Within PW91, a (110) slab of gamma-BrCu (#216) (film 15.8 angstroms in thickness) (remark: doubtful: it includes the strain energy of another functional's geometry) is found to have a surface formation energy of -0.04 J m⁻².

Within PBE+D3, Al4Li9 (#2) is found to have a DOS within ~0.4 eV of EF of 0.255 states/eV per atom.

Within AM05, substitutional Sb on the Ti site in Li4O4Ti (#63) (substitution level 1/4) is found to have a total spin magnetic moment of the cell of 1 Bohr magnetons and a largest atomic spin magnetic moment of 0.252 Bohr magnetons.

ZrTiS3Se (P3m1) was studied in DFT-HSE06, where its calculated widest gap in the density of states around EF equals 0.667 eV and its calculated electronic gap between occupied and empty levels equals 0.667 eV.